First-principles data

With HISS + transition-state theory with r2SCAN prefactors, we obtain for V_O in a-InGaZnO4 (cooling rate 270 K/ps) (168-atom cell, configuration 5) (remark: a learned potential made the glass; not checked against measurements; the highest saddle's energy is only estimated; corrected for the glass's own relaxation; a lower path may be missing) an Ea(D) of the defect (q = +2, 100–400 °C) of 0.89 eV and a lg(D0 / cm² s⁻¹), charge state +2, Arrhenius fit over 100–400 °C of -2.5.
With DD-PBE0 + transition-state theory with r2SCAN prefactors, we obtain for interstitial hydrogen in amorphous indium gallium zinc oxide (In:Ga:Zn = 2:1:2) (161-atom cell, configuration 6) (remark: a learned potential made the glass; the activation energy is too high, to judge by measurements) an Ea(D) of the defect (q = +1, 100–400 °C) of 1.35 eV and a lg(D0 / cm² s⁻¹), charge state +1, Arrhenius fit over 100–400 °C of -1.5.
Calculations on an O vacancy in amorphous In-Ga-Zn oxide (In:Ga:Zn = 10:1:1) (177-atom sample no. 1) with HSE06 + transition-state theory with r2SCAN prefactors (remark: a learned potential made the glass; not checked against measurements) yield an Ea(D) of the defect (q = +2, 100–400 °C) of 1.32 eV and a lg(D0 / cm² s⁻¹), charge state +2, Arrhenius fit over 100–400 °C of -1.0.
Calculations on interstitial hydrogen in amorphous indium gallium zinc oxide (In:Ga:Zn = 3:1:1) (168-atom cell, configuration 2) with HSE06 (relaxed in HSE06) + transition-state theory with r2SCAN prefactors (remark: a learned potential made the glass; the activation energy is too high, to judge by measurements; the highest saddle's energy is only estimated) yield an Ea(D) of the defect (q = +1, 100–400 °C) of 1.29 eV and a lg(D0 / cm² s⁻¹), charge state +1, Arrhenius fit over 100–400 °C of -0.8.
Calculations on an O vacancy in amorphous In-Ga oxide (In:Ga = 2:1) (180-atom sample no. 3) with HSE06 + transition-state theory with r2SCAN prefactors (remark: a learned potential made the glass; not checked against measurements) yield an Ea(D) of the defect (q = +2, 100–400 °C) of 1.29 eV and a lg(D0 / cm² s⁻¹), charge state +2, Arrhenius fit over 100–400 °C of 0.1.
Calculations on H interstitial in an amorphous Ga-Zn mixed oxide (Ga:Zn = 1:5 by moles of metal) (150-atom cell, configuration 2) with HSE06 + transition-state theory with r2SCAN prefactors (remark: a learned potential made the glass; the activation energy is too high, to judge by measurements) yield an Ea(D) of the defect (q = +1, 100–400 °C) of 1.26 eV and a lg(D0 / cm² s⁻¹), charge state +1, Arrhenius fit over 100–400 °C of -1.3.
With HSE06 (relaxed in HSE06) + transition-state theory with r2SCAN prefactors, we obtain for oxygen vacancy in amorphous In–Zn–O (In:Zn = 1:2) (mean over samples) (remark: a learned potential made the glass; not checked against measurements) an Ea(D) of the defect (q = +2, 100–400 °C) of 1.18 eV.
With HSE06 + transition-state theory with r2SCAN prefactors, we obtain for interstitial H in amorphous In2O3 (180-atom sample no. 2) (remark: a learned potential made the glass; the activation energy is too high, to judge by measurements) an Ea(D) of the defect (q = +1, 100–400 °C) of 1.19 eV and a lg(D0 / cm² s⁻¹), charge state +1, Arrhenius fit over 100–400 °C of -1.6.
With r2SCAN + transition-state theory, we obtain for interstitial hydrogen in amorphous indium gallium zinc oxide (In:Ga:Zn = 1:1:2) (162-atom cell, configuration 8) (remark: a learned potential made the glass; the activation energy is too high, to judge by measurements) an Ea(D) of the defect (q = +1, 100–400 °C) of 1.07 eV and a lg(D0 / cm² s⁻¹), charge state +1, Arrhenius fit over 100–400 °C of -1.8.
With HSE06 (relaxed in HSE06) + transition-state theory with r2SCAN prefactors, we obtain for interstitial H in amorphous In-Ga oxide (In:Ga = 1:2) (180-atom sample no. 6) (remark: a learned potential made the glass; the activation energy is too high, to judge by measurements) an Ea(D) of the defect (q = +1, 100–400 °C) of 1.16 eV and a lg(D0 / cm² s⁻¹), charge state +1, Arrhenius fit over 100–400 °C of -1.7.
Calculations on H interstitial in an amorphous In-Zn mixed oxide (In:Zn = 1:5 by moles of metal) (150-atom cell, configuration 5) with HSE06 (relaxed in HSE06) + transition-state theory with r2SCAN prefactors (remark: a learned potential made the glass; the activation energy is too high, to judge by measurements) yield an Ea(D) of the defect (q = +1, 100–400 °C) of 1.24 eV and a lg(D0 / cm² s⁻¹), charge state +1, Arrhenius fit over 100–400 °C of -0.4.
With HISS + transition-state theory with r2SCAN prefactors, we obtain for an O vacancy in amorphous In-Ga oxide (In:Ga = 1:1) (180-atom sample no. 4) (remark: a learned potential made the glass; not checked against measurements; corrected for the glass's own relaxation) an Ea(D) of the defect (q = +2, 100–400 °C) of 1.99 eV and a lg(D0 / cm² s⁻¹), charge state +2, Arrhenius fit over 100–400 °C of 0.0.
With DD-PBE0 + transition-state theory with r2SCAN prefactors, we obtain for an O vacancy in amorphous In-Ga-Zn oxide (In:Ga:Zn = 5:1:6) (162-atom sample no. 4) (remark: a learned potential made the glass; not checked against measurements) an Ea(D) of the defect (q = +2, 100–400 °C) of 1.29 eV and a lg(D0 / cm² s⁻¹), charge state +2, Arrhenius fit over 100–400 °C of -1.3.
With HISS + transition-state theory with r2SCAN prefactors, we obtain for O-vacancy defect in a-In-Ga-Zn-O of metal composition In:Ga:Zn = 2:1:1 (atomic) (171-atom cell, configuration 2) (remark: a learned potential made the glass; not checked against measurements; corrected for the glass's own relaxation) an Ea(D) of the defect (q = +2, 100–400 °C) of 0.87 eV and a lg(D0 / cm² s⁻¹), charge state +2, Arrhenius fit over 100–400 °C of -2.0.
With HISS + transition-state theory with r2SCAN prefactors, we obtain for interstitial hydrogen in amorphous indium gallium zinc oxide (In:Ga:Zn = 1:3:2) (168-atom cell, configuration 5) (remark: a learned potential made the glass; the activation energy is too high, to judge by measurements; the highest saddle's energy is only estimated) an Ea(D) of the defect (q = +1, 100–400 °C) of 1.51 eV and a lg(D0 / cm² s⁻¹), charge state +1, Arrhenius fit over 100–400 °C of -1.2.
With HSE06 (relaxed in HSE06) + transition-state theory with r2SCAN prefactors, we obtain for interstitial H in amorphous Ga-Zn oxide (Ga:Zn = 2:1) (168-atom sample no. 2) (remark: a learned potential made the glass; the activation energy is too high, to judge by measurements) an Ea(D) of the defect (q = +1, 100–400 °C) of 1.12 eV and a lg(D0 / cm² s⁻¹), charge state +1, Arrhenius fit over 100–400 °C of -1.7.